Simulation summary

1. BiInTe2 (space group R-3m): r²SCAN formation energy from the elements -0.29 eV/atom
2. ordered Cd<sub>0.8</sub>Zn<sub>0.2</sub>S<sub>0.8</sub>Te<sub>0.2</sub> (space group I-4m2): GGA-PBEsol average electron effective mass 0.09 m0
3. TaPt5 (space group Cmmm), at 4 GPa: PET-MAD-S 1.6 (machine-learned potential) atomic volume 15.3 Å^3/atom
4. BaHfV2O8 (space group P-3m1), -1% biaxial strain in the (10-10) plane: LDA atomic volume 15.7 Å^3/atom